{"compound": "amorphous Si1O1.22N0.52 on InGaAs2", "method": "dielectric-dependent PBE0", "remark": "a learned potential made the glass; this method failed its lab check", "calculated insulator gap [eV]": 6.575}
{"compound": "amorphous Ta₀.₆Si₀.₄O₂.₃ on Si", "method": "dielectric-dependent PBE0", "remark": "a learned potential made the glass; this method failed its lab check", "calculated insulator gap [eV]": 6.380}
{"compound": "amorphous Ti₀.₆Mg₀.₄O₁.₆ on GaN", "method": "dielectric-dependent PBE0", "remark": "a learned potential made the glass", "calculated insulator gap [eV]": 5.182}
{"compound": "amorphous La₀.₉Al₀.₁O₀.₉₁N₀.₃₉ on Si", "method": "dielectric-dependent PBE0", "remark": "a learned potential made the glass; this method failed its lab check", "calculated insulator gap [eV]": 3.104}